Simulation summary

- HgCdSTe [#25]: HSE mean atomic volume 30.2 Å³ per atom
- RhSc2Mg [#99], external pressure of 6 GPa: revTPSS (remark: doubtful: the cell isn't fully relaxed) total magnetic moment per atom 0.00 μ_B/atom
- Sc2Te [#129]: GGA-PBEsol density of states N(E) averaged over approximately E_F ± 0.2 eV 0.970 states/eV per atom, Hill shear modulus 36.80 GPa, VRH-averaged elastic modulus E 92.01 GPa, C11 98.17 GPa, C12 55.91 GPa, C13 44.70 GPa
- Cu3YP [#99]: mBEEF mean atomic volume 15.3 Å³ per atom
- Zn3AgCa2 [#166]: r2SCAN-L density of states N(E) averaged over approximately E_F ± 0.2 eV 0.506 states/eV per atom
- Ga4As2BiP [#82]: PET-OMat-S (machine-learned potential) mean atomic volume 25.2 Å³ per atom
- NiInSn [I4/mmm]: MACE-MPA-0 (machine-learned potential) C44 13.21 GPa, Poisson's ratio (Hill) 0.352, polycrystalline longitudinal elastic wave velocity v_l 3.525 km s⁻¹, transverse acoustic velocity v_T in polycrystalline form 1.684 km s⁻¹, Debye temperature from elastic constants 207.2 K
- CuPtLa2 [#38], (100) in-plane biaxial strain of -2.4%: r²SCAN mean atomic volume 24.8 Å³ per atom